DFT results

According to HSE06 hybrid DFT, titanium in an interstitial position (Ti_{i}) in sinoite (disilicon dinitride oxide) (μi = μi(pure element) for every species) (remark: a lower state may be missing; a hybrid suits this metal reservoir poorly; not checked against measurements) has a defect formation energy at mid-gap of 2.04 eV, a preferred defect charge q with the electron chemical potential at mid-gap of 2 e, a formation energy (charge +3, Fermi level at VBM) of -5.36 eV, a formation energy (charge +2, Fermi level at VBM) of -4.55 eV, a formation energy (charge +1, Fermi level at VBM) of -0.79 eV and a formation energy (charge 0, Fermi level at VBM) of 3.94 eV.

According to HSE06 hybrid DFT, scandium incorporated on the zirconium sublattice (Sc_{Zr}) in monoclinic zirconium(IV) oxide [P21/c] (μi = μi(pure element) for every species) (remark: a hybrid suits this metal reservoir poorly; not checked against measurements) has a defect formation energy at mid-gap of 0.94 eV, a preferred defect charge q with the electron chemical potential at mid-gap of -1 e and a formation energy (charge -1, Fermi level at VBM) of 3.57 eV.

According to rev-vdW-DF2 with HSE06 band edges, cobalt incorporated on the gallium sublattice (Co_{Ga}) in monoclinic ordered Ga0.125Al0.875N [Cm] (ordered structure, atoms exchanged with the bulk elements) (remark: not checked against measurements) has a defect formation energy at mid-gap of 3.04 eV and a preferred defect charge q with the electron chemical potential at mid-gap of -1 e.

At the HSE06 hybrid DFT level, Bi on In's site in ZnInGaO4 [R3m] (with the pure elements as reservoirs) (remark: not checked against measurements) shows a defect formation energy at mid-gap of 1.95 eV, a preferred defect charge q with the electron chemical potential at mid-gap of 2 e, a formation energy (charge +2, Fermi level at VBM) of -1.09 eV and a formation energy (charge 0, Fermi level at VBM) of 2.10 eV.

According to r2SCAN+rVV10 with HSE06 band edges, Br on Se's site in γ-InSe [R3m] (on the 3a site with 3 In neighbours at a mean 2.65 Å, with the pure elements as reservoirs) (remark: not checked against measurements) has a defect formation energy at mid-gap of 0.39 eV and a preferred defect charge q with the electron chemical potential at mid-gap of 1 e.

At the rev-vdW-DF2 with HSE06 band edges level, B on N's site in wurtzite GaN [P63mc] (with the pure elements as reservoirs) (remark: not checked against measurements) shows a defect formation energy at mid-gap of 5.06 eV and a preferred defect charge q with the electron chemical potential at mid-gap of 0.00 e.

According to r2SCAN+rVV10 with HSE06 band edges, interstitial Pd in zinc-blende InAs [F-43m] (with the pure elements as reservoirs) (remark: a lower state may be missing; not checked against measurements) has a defect formation energy at mid-gap of 0.83 eV and a preferred defect charge q with the electron chemical potential at mid-gap of 0.00 e.

According to r2SCAN+rVV10 with HSE06 band edges, copper incorporated on the germanium sublattice (Cu_{Ge}) in orthorhombic germanium(II) selenide (μi = μi(pure element) for every species) (remark: not checked against measurements) has a defect formation energy at mid-gap of 0.23 eV and a preferred defect charge q with the electron chemical potential at mid-gap of -1 e.

At the HSE06 hybrid DFT level, interstitial Na in HfZrO4 [P21] (an ordered alloy, with the pure elements as reservoirs) (remark: a lower state may be missing; not checked against measurements) shows a defect formation energy at mid-gap of 2.18 eV, a preferred defect charge q with the electron chemical potential at mid-gap of 1 e, a formation energy (charge +1, Fermi level at VBM) of -0.69 eV and a formation energy (charge 0, Fermi level at VBM) of 4.35 eV.

According to HSE06 hybrid DFT, titanium incorporated on the zinc sublattice (Ti_{Zn}) in cubic zinc telluride [F-43m] (μi = μi(pure element) for every species) (remark: a hybrid suits this metal reservoir poorly; not checked against measurements) has a defect formation energy at mid-gap of 0.16 eV, a preferred defect charge q with the electron chemical potential at mid-gap of 0.00 e, a formation energy (charge +1, Fermi level at VBM) of -0.49 eV and a formation energy (charge 0, Fermi level at VBM) of 0.16 eV.

At the rev-vdW-DF2 with HSE06 band edges level, hydrogen in an interstitial position (H_{i}) in cubic calcium difluoride [Fm-3m] (μi = μi(pure element) for every species) (remark: not checked against measurements) shows a defect formation energy at mid-gap of 1.15 eV and a preferred defect charge q with the electron chemical potential at mid-gap of 1 e.

At the rev-vdW-DF2 with HSE06 band edges level, Ir on Al's site in CuAu-ordered GaAlAs2 [P-4m2] (an ordered alloy, with the pure elements as reservoirs) (remark: a lower state may be missing; not checked against measurements) shows a defect formation energy at mid-gap of 2.78 eV and a preferred defect charge q with the electron chemical potential at mid-gap of 0.00 e.

According to HSE06 hybrid DFT, potassium incorporated on the carbon sublattice (K_{C}) in zincblende carborundum (μi = μi(pure element) for every species) (remark: not checked against measurements) has a defect formation energy at mid-gap of 10.21 eV, a preferred defect charge q with the electron chemical potential at mid-gap of 3 e, a formation energy (charge +4, Fermi level at VBM) of 6.29 eV, a formation energy (charge +3, Fermi level at VBM) of 6.87 eV, a formation energy (charge +2, Fermi level at VBM) of 8.20 eV and a formation energy (charge +1, Fermi level at VBM) of 9.83 eV.

According to r2SCAN with HSE06 band edges, Cd on Ga's site in zinc-blende GaAs [F-43m] (with the pure elements as reservoirs) (remark: not checked against measurements) has a defect formation energy at mid-gap of 0.90 eV and a preferred defect charge q with the electron chemical potential at mid-gap of -1 e.

At the rev-vdW-DF2 with HSE06 band edges level, hydrogen in an interstitial position (H_{i}) in β-trisilicon tetranitride (μi = μi(pure element) for every species) (remark: a lower state may be missing; not checked against measurements) shows a defect formation energy at mid-gap of 1.56 eV and a preferred defect charge q with the electron chemical potential at mid-gap of 1 e.

At the rev-vdW-DF2 with HSE06 band edges level, hydrogen incorporated on the nitrogen sublattice (H_{N}) in monoclinic ordered Sc0.125Al0.875N [Cm] (ordered alloy, site 4b, coordination 3 Al + 1 Sc, mean host bond length 1.91 Å, pure-element chemical potentials) (remark: not checked against measurements) shows a defect formation energy at mid-gap of 4.08 eV and a preferred defect charge q with the electron chemical potential at mid-gap of 2 e.

According to r2SCAN+rVV10 with HSE06 band edges, a substitutional silicon impurity (Si_{Te}) in trigonal tellurium [P3121] (μi = μi(pure element) for every species) (remark: an unsure finite-size correction; not checked against measurements) has a defect formation energy at mid-gap of 1.04 eV and a preferred defect charge q with the electron chemical potential at mid-gap of -2 e.

According to r2SCAN+rVV10 with HSE06 band edges, carbon incorporated on the antimony sublattice (C_{Sb}) in zincblende gallium(III) antimonide (μi = μi(pure element) for every species) (remark: an unsure finite-size correction; not checked against measurements) has a defect formation energy at mid-gap of 2.49 eV and a preferred defect charge q with the electron chemical potential at mid-gap of -1 e.

According to r2SCAN with HSE06 band edges, aluminum incorporated on the silicon sublattice (Al_{Si}) in zincblende Ge0.5Si0.5 (μi = μi(pure element) for every species) (remark: not checked against measurements) has a defect formation energy at mid-gap of 0.15 eV and a preferred defect charge q with the electron chemical potential at mid-gap of -1 e.

At the HSE06 hybrid DFT level, carbon incorporated on the silicon sublattice (C_{Si}) in B20 ruthenium monosilicide (μi = μi(pure element) for every species) (remark: an unsure finite-size correction; not checked against measurements) shows a defect formation energy at mid-gap of 4.40 eV, a preferred defect charge q with the electron chemical potential at mid-gap of 0.00 e and a formation energy (charge 0, Fermi level at VBM) of 4.40 eV.

At the HSE06 hybrid DFT level, N on F's site in rhombohedral YOF [R-3m] (with the pure elements as reservoirs) (remark: not checked against measurements) shows a defect formation energy at mid-gap of 7.86 eV, a preferred defect charge q with the electron chemical potential at mid-gap of -2 e, a formation energy (charge +4, Fermi level at VBM) of 0.24 eV, a formation energy (charge +3, Fermi level at VBM) of 1.52 eV, a formation energy (charge +2, Fermi level at VBM) of 3.21 eV and a formation energy (charge +1, Fermi level at VBM) of 5.35 eV.

At the HSE06 hybrid DFT level, H on O's site in tetragonal BaTiO3 [P4mm] (on the 1b site with 2 Ti neighbours at a mean 2.05 Å, with the pure elements as reservoirs) (remark: the perfect host is probably unstable at 0 K; not checked against measurements) shows a defect formation energy at mid-gap of 2.67 eV, a preferred defect charge q with the electron chemical potential at mid-gap of 1 e, a formation energy (charge +1, Fermi level at VBM) of 0.99 eV and a formation energy (charge 0, Fermi level at VBM) of 4.09 eV.

According to rev-vdW-DF2 with HSE06 band edges, antimony incorporated on the zirconium sublattice (Sb_{Zr}) in rhombohedral lead zirconate titanate 50/50 [R3m] (μi = μi(pure element) for every species) (remark: not checked against measurements) has a defect formation energy at mid-gap of 6.35 eV and a preferred defect charge q with the electron chemical potential at mid-gap of 1 e.

According to r2SCAN with HSE06 band edges, oxygen incorporated on the nitrogen sublattice (O_{N}) in orthorhombic tritantalum pentanitride [Cmcm] (Wyckoff position 8f, coordinated by 3 Ta at 2.01 Å on average, all Δμ = 0) (remark: not checked against measurements) has a defect formation energy at mid-gap of -3.51 eV and a preferred defect charge q with the electron chemical potential at mid-gap of 1 e.